Pd₃Co₃Fe(010) surface in Imm2, slab thickness = 3.5 Å / hybrid DFT (HSE06) / net magnetization: 1.5 μB/atom
VMn₂S₄(001) surface in C2/m, slab thickness = 10.4 Å / hybrid DFT (HSE06) / net magnetization: 1.3 μB/atom
RuFe₂CrTa₂ in C2/m / DFT (LDA) / net magnetization: 0.1 μB/atom
IrCo5 in Cm / DFT (r2SCAN) / net magnetization: 1.5 μB/atom
AgNiPt₂, (112̄0)-oriented film, ca. 8 Å thick, outermost silver exchanged for copper / DFT (r2SCAN) / net magnetization: 0.4 μB/atom
SrCoSeO6 in P312, (11-20) surface, 4.9 Å film / r2SCAN+rVV10 / net magnetization: 0.3 μB/atom
AlCuCoIr, (110)-oriented film, ca. 8 Å thick, outermost aluminum exchanged for nickel / hybrid DFT (HSE06) / net magnetization: 0.8 μB/atom
Ni₂Fe₂Mn(110) surface in P4/mmm, slab thickness = 3.5 Å / DFT-PBEsol / net magnetization: 2.2 μB/atom
Fe3Si4 in C2/m, (001) surface, 8.9 Å film / DFT-PBEsol / net magnetization: 0.4 μB/atom
inverse Heusler CoMn₂Sb(110) surface, slab thickness = 4.2 Å / hybrid DFT (HSE06) / net magnetization: 2.5 μB/atom
D019 Co3Pt in P63/mmc, (0001) surface, 8.2 Å film / r2SCAN+rVV10 / net magnetization: 1.6 μB/atom
AgV₄S₈(001) surface in I4̄m2, slab thickness = 14.4 Å / hybrid DFT (HSE06) / net magnetization: 0.4 μB/atom